{"compound": "Hf2CoNi3Si4", "space_group": "P-4m2", "method": "GGA-PBEsol", "ΔHf [eV per atom]": -0.8}
{"compound": "TlHF2", "space_group": "I4/mcm", "method": "r²SCAN", "ΔHf [eV per atom]": -1.8}
{"compound": "InBi2Te4", "space_group": "R-3m", "method": "r2SCAN+D4", "ΔHf [eV per atom]": -0.3}
{"compound": "Rh8InGaAl6", "space_group": "I4/mmm", "method": "GGA-PBEsol", "ΔHf [eV per atom]": -0.9}
{"compound": "PtSbAs", "space_group": "P2_1/c", "method": "r²SCAN", "ΔHf [eV per atom]": -0.5}
{"compound": "Sc2Ni2Si", "space_group": "C2/c", "method": "MACE-MPA-0 (machine-learned potential)", "ΔHf [eV per atom]": -0.7}
{"compound": "La2Zr2GeO9", "space_group": "C2/m", "method": "GGA-PBEsol", "ΔHf [eV per atom]": -3.1}
{"compound": "La4Y4Sc", "space_group": "I4/mmm", "method": "r²SCAN", "ΔHf [eV per atom]": 0.1}
{"compound": "CoCu2Al", "space_group": "C2/m", "method": "BEEF-vdW", "remark": "doubtful: it includes the strain energy of another functional's geometry", "ΔHf [eV per atom]": -0.1}
{"compound": "Ag2CuIn4", "space_group": "C2/m", "method": "HSE", "remark": "doubtful: it includes the strain energy of another functional's geometry", "ΔHf [eV per atom]": 0.0}
{"compound": "GaAlIn4P3Sb3", "space_group": "Pmm2", "method": "PET-MAD-S 1.6 (machine-learned potential)", "ΔHf [eV per atom]": -0.3}
{"compound": "Ta4Pt2CoNiCu4Al4", "space_group": "I-42m", "method": "HSE", "ΔHf [eV per atom]": -0.4}
{"compound": "Hf2VC3", "space_group": "I4/mmm", "method": "GGA-PBEsol", "ΔHf [eV per atom]": -0.7}
{"compound": "CuGaSeTe", "space_group": "I2_12_12_1", "method": "r²SCAN", "ΔHf [eV per atom]": -0.4}
{"compound": "Sc3Zr2Co2", "space_group": "C2/m", "method": "DFT-LDA", "remark": "doubtful: it includes the strain energy of another functional's geometry", "ΔHf [eV per atom]": -0.2}
{"compound": "ScPd2Pb", "space_group": "Fm-3m", "method": "HSE", "remark": "doubtful: it includes the strain energy of another functional's geometry", "ΔHf [eV per atom]": -0.9}